Crystal & Symmetry & System & Method & Remark & Surface energy γ [J/m^2] \\
\hline
Sr3Al2Ge2 & Immm & (010) surface, 4.8 Å film & HISS & doubtful: it includes the strain energy of another functional's geometry & 0.76 \\
Cu2Ge & P4/nmm & (100) surface, 9.2 Å film & r2SCAN+SOC & - & 1.23 \\
SnSeTe (010) surface & Pnma, orthorhombic & 8.1 Å film & DFT (PBEsol) & - & 0.26 \\
NiRh₂Ge (110) surface & Fm3̄m, cubic & 6.2 Å film & HISS & doubtful: it includes the strain energy of another functional's geometry & 0.92 \\
Ba₄SbBr₅ (010) surface & C2/m, monoclinic & 9.8 Å film & PET-MAD-S 1.6 (machine-learned potential) & - & 0.34 \\
GaPdCaSr (110) surface & Amm2, orthorhombic & 10.7 Å film & hybrid DFT (HSE06) & doubtful: it includes the strain energy of another functional's geometry & 0.66 \\
Ga₂TiZr₂ (100) surface & P4/mbm, tetragonal & 10.5 Å film & SevenNet-0 (machine-learned potential) & - & 1.93 \\
Y₂SbTe (110) surface & P4/mmm, tetragonal & 15.3 Å film & DFT (PBEsol) & - & 0.55 \\
RuTi₄ (112̄0) surface & R3̄m, rhombohedral & 4.4 Å film & vdW-DF-cx & doubtful: it includes the strain energy of another functional's geometry & 2.28 \\
SnLa₂Se₅ (100) surface & Pbam, orthorhombic & 8.1 Å film & DFT (PBEsol) & - & 0.42 \\
Mo₈Ta (110) surface & I4/mmm, tetragonal & 13.3 Å film & r2SCAN+SOC & - & 3.05 \\
ordered Mg₀.₅Zn₀.₅La (110) surface & P4/mmm, tetragonal & 10.7 Å film & DFT (PBEsol) & - & 0.89 \\
MoHfSi₄ (110) surface & P4/mmm, tetragonal & 9.1 Å film & DFT (r2SCAN) & - & 1.83 \\
ScZrPSe & R3m & (11-20) surface, 3.7 Å film & DFT (PBEsol) & - & 1.32 \\
MgAu2Bi & P4/mmm & (110) surface, 4.8 Å film & PET-OMat-S (machine-learned potential) & - & 0.53 \\
BaSrPd2P2 & P-3m1 & (11-20) surface, 8.3 Å film & DFT (PBEsol) & - & 1.05 \\
Cd₂MgSe₃ (112̄0) surface & P3̄m1, trigonal & 7.9 Å film & MS2 & doubtful: it includes the strain energy of another functional's geometry & 0.56 \\
PdIrGe (100) surface & P4/nmm, tetragonal & 7.7 Å film & DFT (PBEsol) & - & 1.61 \\
Al₆CuNiPt₂ (010) surface & Cm, monoclinic & 8.3 Å film & DFT (PBEsol) & - & 1.58 \\
ordered ZrIn₀.₅Al₀.₅ (110) surface & Pmmm, orthorhombic & 7.5 Å film & hybrid DFT (HSE06) & doubtful: it includes the strain energy of another functional's geometry & 1.51 \\
PdRh₂ (0001) surface & P3̄m1, trigonal & 13.2 Å film & r2SCAN+SOC & - & 2.47 \\
HfAs (001) surface & Cmcm, orthorhombic & 10.9 Å film & hybrid DFT (HSE06) & doubtful: it includes the strain energy of another functional's geometry & 1.90 \\
In₄RhSc₅ (110) surface & P4/mmm, tetragonal & 8.9 Å film & DFT (PBEsol) & - & 1.21 \\
Hf4In2BN & P-3m1 & (10-10) surface, 8.6 Å film & hybrid DFT (HSE06) & doubtful: it includes the strain energy of another functional's geometry & 2.33 \\